Crystal  Case  Functional  Remark  Infrared intensity I⊥ (per cell, field perpendicular to the surface plane) [km/mol]
α-cristobalite SiO2(101) surface with 4.9 single silanol groups per nm²  band of the Si-O stretch of OH bonded to Hf and Si (one mode per cell) at the reacting site after the step O-Hf(NEtMe)(OH)2* + H2O → O-Hf(OH)3* + HNEtMe (earlier: Hf(NEtMe)4 binds at O-H and loses NEtMe as HNEtMe, then H2O replaces the grafted group's NEtMe with OH, releasing HNEtMe (twice)), 1.6 nm² per periodic cell  r2SCAN+rVV10  not checked against measurements; the product may have lower forms  42